{"formula": "gaseous TiCl(OH)3", "case": "name: chlorotrihydroxotitanium", "xc": "binary-encounter-Bethe (BEB) theory on G0W0 levels//ωB97X-D3(BJ)", "remark": "not checked against measurements", "peak total electron-impact ionization cross section [Å²]": 13.1, "electron energy at the peak of the ionization cross section [eV]": 84}
{"formula": "amorphous ZrO2 on amorphous Al2O3", "case": "O vacancy (charge +1; spin moment 1 μB; 5.6 Å into the amorphous ZrO2 from the interface; nearest its centre are O at 2.2 Å, Zr at 2.5 Å and O at 2.6 Å) in a stack", "xc": "PBEsol on HSE06 geometries", "remark": "atoms' shifts narrowly missed their lab check; one small model of the interface; includes a wider rearrangement of the stack", "initial-state O 1s binding-energy shift caused by the defect (one atom 2.2 Å from the defect's centre) [eV]": 0.27, "initial-state Zr 3d binding-energy shift caused by the defect (one atom 2.5 Å from the defect's centre) [eV]": -0.26, "initial-state O 1s binding-energy shift caused by the defect (one atom 2.6 Å from the defect's centre) [eV]": 0.27, "initial-state Zr 3d binding-energy shift caused by the defect (one atom 2.6 Å from the defect's centre) [eV]": -0.04, "initial-state Zr 3d binding-energy shift caused by the defect (one atom 2.7 Å from the defect's centre) [eV]": 0.09, "initial-state O 1s binding-energy shift caused by the defect (one atom 2.7 Å from the defect's centre) [eV]": 0.21}
{"formula": "a-InGaZnO (In:Ga:Zn = 1:1:2)", "case": "Zn atom (bonded to 4 O; 2.72 Å from the defect) at interstitial H (charge +1; as a hydroxyl; nearest metals Ga at 2.5 Å, In at 2.7 Å, Zn at 2.7 Å, Zn at 2.7 Å and Zn at 2.9 Å)", "xc": "r²SCAN", "remark": "not checked against measurements; a learned potential made the glass; without the cell's charged background, about 0.2 eV higher per unit of positive charge; with the core hole its sign may differ", "initial-state Zn 1s binding-energy shift (relative to its element's mean in the defect-free film) [eV]": 0.55, "initial-state Zn 1s binding-energy shift (relative to the same atom without the defect) [eV]": 0.26}
{"formula": "substitutional F on the O site in amorphous Ga-Zn-O (Ga:Zn = 1:1)", "case": "O site, d(O–Ga) = 1.85, 1.89 Å and d(O–Zn) = 2.12, 2.25 Å in the pristine structure", "xc": "HISS", "remark": "a learned potential made the glass; not checked against measurements; one site in one model", "transition level below conduction band (+1/-1) [eV]": 0.09}
{"formula": "GaAs", "case": "interstitial hydrogen paired with a selenium substitutional on arsenic (H_i–Se_As), charge +1, spin 1/2, about C3v symmetry, nucleus: As with 4 Ga at 2.42 to 2.46 Å, 3.63 Å from the atom with the most spin, mean of 3 alike", "xc": "DD-PBE0 on HSE06 geometries", "remark": "this charge is never the stable one; the isotropic part lacks core polarization", "isotropic ⁷⁵As hyperfine coupling a [MHz]": 17.1, "axial ⁷⁵As hyperfine coupling b (A∥ = a + 2b) [MHz]": 1.86}
{"formula": "gas-phase protolytic ligand exchange between WBr5 and HN(CH3)2 forming W(N(CH3)2)Br4 and HBr", "xc": "PBE0-D3(BJ)//ωB97X-D3(BJ)", "remark": "the same calculation in ωB97M-V missed its lab check on activation energies; strong spin-orbit coupling is left out", "activation enthalpy at 298 K (from separated reactants, doublet path) [kJ/mol]": 15.6}
{"formula": "H at an interstitial site in amorphous In-Nb oxide (In:Nb = 5:1 at. ratio)", "case": "total charge -1, r(H–In)₁ = 1.91 Å, r(H–In)₂ = 1.99 Å, r(H···O) = 2.52 Å to the nearest O", "xc": "r²SCAN", "remark": "a learned potential made the glass; this method's wavenumbers just missed their lab check", "highest harmonic wavenumber of H [cm-1]": 1321, "Bader charge of H [e]": -0.45}
{"formula": "an NbOI2-type monolayer of NbOFCl (F above, Cl below)", "case": "in a form with no polar shift, on the polar form's lattice", "xc": "LDA", "remark": "not checked against measurements; it has no polar well", "energy relative to the polar form [meV per 8-atom cell]": -0.01}
{"formula": "(0001) surface of β-Si3N4 with 6.0 NH2 nm⁻² and 6.0 NH nm⁻²", "case": "etch step (*N)2(*NH)Si(NH2) + HF(g) + H2O(g) → (*N)2(*NH)SiF + H2O(g) + NH3(g) (HF replacing NH2, with H2O as the proton's relay), surface unit cell of 1.50 nm²", "xc": "transition-state theory on ωB97M-V//r2SCAN+rVV10", "remark": "r2SCAN+rVV10 missed its lab check on barriers; a lower path may exist", "log10 of the rate constant of crossing the barrier in s⁻¹ (from the adsorbed state, 25 °C)": -6.5, "log10 of the rate constant of crossing the barrier in s⁻¹ (from the adsorbed state, 250 °C)": 2.1, "log10 of the rate constant of crossing the barrier in s⁻¹ (from the adsorbed state, 600 °C)": 6.7}
{"formula": "zinc blende Si0.5Ge0.5", "case": "interstitial oxygen paired with interstitial fluorine (O_i–F_i), an ordered alloy, charge 0, spin 1/2, about Cs symmetry, nucleus: Ge with 3 Si at 2.38 to 2.40 Å and 1 O at 2.61 Å, with the most spin", "xc": "HSE", "remark": "this charge is never the stable one; sensitive to the k-mesh; the isotropic part lacks core polarization", "principal ⁷³Ge hyperfine value (smallest in size) [MHz]": -51.5, "principal ⁷³Ge hyperfine value (middle in size) [MHz]": -52.5, "principal ⁷³Ge hyperfine value (largest in size) [MHz]": -113}
{"formula": "interstitial In near the interface of amorphous HfO2 on amorphous In3GaZn2O8", "case": "1.0 Å into the amorphous HfO2 from interface 1, bonded to 4 O at charge +3, bonded to 1 In + 3 O at charge +1, Fermi level at the VBM of amorphous In3GaZn2O8, against tetragonal In", "xc": "HSE", "remark": "one site in one model; includes a wider rearrangement of the stack; a hybrid's energy for a metal is a doubtful reference; not checked against measurements", "formation energy (charge +1) [eV]": -1.95}
{"formula": "V2N", "sg": "P-31m", "case": "F trapped at a vacancy of N, the lowest of the inequivalent N sites, F next to 6 V", "xc": "r²SCAN", "vibrational energy ħω of F in the fixed host (lowest of three modes) [meV]": 40, "vibrational energy ħω of F in the fixed host (middle of three modes) [meV]": 40, "vibrational energy ħω of F in the fixed host (highest of three modes) [meV]": 41}
{"formula": "adsorbate-free Ta (110) facet", "case": "C atom (in C4F2; bonded to F and 2 C, and to Ta of the surface) of reacted hexafluorobutadiene (split into 4 × F (on Ta) and C4F2 (on Ta)), surface coverage 0.81 nm⁻²", "xc": "PBEsol ΔSCF on r2SCAN+rVV10 geometries", "remark": "not checked against measurements; other products may be lower", "core-level C 1s binding-energy shift (relative to C bonded to 2 C and F in gaseous C4F6, after adding the adsorbate-free surface's work function) [eV]": -3.13}
{"formula": "HfZrO4", "sg": "Pc", "case": "Au on Hf's site, net spin 1 μB at charge -2 and 0 μB at charge -3", "xc": "DD-r2SCAN", "remark": "it has rearranged away from the named sites; such values missed their lab check", "relaxation energy (charge -2, from the geometry of charge -3) [eV]": 1.79, "relaxation energy (charge -3, from the geometry of charge -2) [eV]": 1.45}
{"formula": "tetragonal Pb0.667Sr0.333TiO3 with a 180° domain wall parallel to (100)", "case": "one random 180-site configuration", "xc": "PBEsol on r2SCAN+rVV10 geometries", "remark": "not checked against measurements; its three steps pass no Sr", "mean barrier for the wall to move one step, held flat [mJ/m²]": 30}
{"formula": "interstitial F in the subsurface of Si/Ti-terminated TiSi(210)", "case": "axes b < c < a, the most weakly bound atom of an adsorbed layer of 5.1 F atoms/nm² (5 per cell), with the others left on the surface, most stable site 2.15 to 4.3 Å deep", "xc": "rev-vdW-DF2", "vibrational frequency of F in the fixed host (lowest of three modes) [cm⁻¹]": 240, "vibrational frequency of F in the fixed host (middle of three modes) [cm⁻¹]": 392, "vibrational frequency of F in the fixed host (highest of three modes) [cm⁻¹]": 410}
{"formula": "pre-reactive complex for the oxidative addition reaction Mo(C6H6)(CO)2 + SiH2Cl2 → Mo(SiH2Cl)(C6H6)Cl(CO)2 in the gas phase", "case": "singlet state", "xc": "PBE0-D3(BJ)//ωB97X-D3(BJ)", "remark": "not checked against measurements", "enthalpy at 298 K relative to the separated reactants [kJ/mol]": -173.7}
{"formula": "a-InGaZnO (In:Ga:Zn = 1:3:6)", "case": "O atom (neighbours Ga at 1.83 Å (which has 4 O), Ga at 1.84 Å (4 O), Zn at 1.99 Å (4 O)), defect-free, melt-quenched sample 7", "xc": "HSE06 ΔSCF on r2SCAN geometries", "remark": "not checked against measurements; a learned potential made the glass", "core-level O 1s binding-energy shift (relative to its element's mean in the defect-free film) [eV]": 0.16}
{"formula": "orthorhombic PbZrO3", "case": "interstitial phosphorus (P_i), using elemental reference phases for the atomic chemical potentials", "xc": "rev-vdW-DF2 with HSE06 band edges", "remark": "a lower state may be missing; not checked against measurements", "formation energy with Fermi level in mid gap [eV]": 1.65, "most stable charge with Fermi level in mid gap [e]": 3}
{"formula": "amorphous phase of InGaZnO4 (3 K/ps quench)", "case": "metal with a share of the trapped electrons at an O vacancy (charge 0)", "xc": "r²SCAN", "remark": "such values missed their lab check, which had only other elements; a learned potential made the glass; some sites may ionize in a larger cell; some sites include a lasting rearrangement of the glass", "size of the quadrupole coupling C_Q of ¹¹⁵In (mean over 22 sites where that is In) [MHz]": 261, "size of the quadrupole coupling C_Q of ¹¹⁵In (lowest of 22 sites where that is In) [MHz]": 68, "size of the quadrupole coupling C_Q of ¹¹⁵In (highest of 22 sites where that is In) [MHz]": 471, "scatter (1σ) of the size of the quadrupole coupling C_Q of ¹¹⁵In (over 22 sites where that is In) [MHz]": 106, "size of the quadrupole coupling C_Q of ¹¹⁵In (mean over the 4 sites where it's bonded to 3 O) [MHz]": 358, "size of the quadrupole coupling C_Q of ¹¹⁵In (mean over the 9 sites where it's bonded to 4 O) [MHz]": 264}
{"formula": "Ni2Si", "sg": "Pnma, orthorhombic", "case": "palladium diffusing by the vacancy mechanism, Ni sublattice, paired with V_Ni, lattice parameters b < a < c", "xc": "RPBE on r2SCAN geometries", "remark": "not checked against measurements; activation energies built on it missed their lab check", "migration barrier (along [010]) [eV]": 1.23, "upper bound on the migration barrier (within the (100) plane) [eV]": 1.31, "upper bound on the migration barrier (in all three dimensions) [eV]": 1.44, "top of the highest hop in which the guest moves (above the lowest guest-vacancy pair) [eV]": 0.76}
{"formula": "Mo(110)/w-Al0.67Sc0.33N(0001)/Mo(110) capacitor in short circuit", "case": "8 cation planes thick, ordered alloy with zigzag chains of the rarer cation, at -1% biaxial strain, bcc Mo strained to fit the film, abrupt single-domain model, planes counted from the interface that the polarization points away from", "xc": "r2SCAN+rVV10", "remark": "not checked against measurements; the electrode is strained by up to 5.3%", "out-of-plane polar cation-anion offset in cation plane 1 [Å]": 0.55, "out-of-plane polar cation-anion offset in cation plane 2 [Å]": 0.52, "out-of-plane polar cation-anion offset in cation plane 3 [Å]": 0.53, "out-of-plane polar cation-anion offset in cation plane 4 [Å]": 0.53, "out-of-plane polar cation-anion offset in cation plane 5 [Å]": 0.52, "out-of-plane polar cation-anion offset in cation plane 6 [Å]": 0.52}
{"formula": "CH3O on Rh(211) precovered with C5HF6O2 (hfac) at 1.7 per nm²", "case": "1.78 nm² cell, hfac: hexafluoroacetylacetonate", "xc": "rev-vdW-DF2", "remark": "this method missed its lab check on clean surfaces; the layer has a lower arrangement that the search missed; the search may have missed a lower arrangement of the layer", "formation energy (against CH4(g), H2O(g) and H2(g)) [eV]": 0.36}
{"formula": "bixbyite In2O3", "sg": "Ia-3, cubic", "case": "interstitial hydrogen paired with a zinc substitutional on indium (H_i–Zn_In), lowest formation energy configuration for each q", "xc": "r²SCAN", "remark": "not checked against measurements", "lowest principal value of the elastic dipole (positive if it expands the crystal) (charge 0) [eV]": -4.5, "middle principal value of the elastic dipole (positive if it expands the crystal) (charge 0) [eV]": -2.4, "highest principal value of the elastic dipole (positive if it expands the crystal) (charge 0) [eV]": 1.1}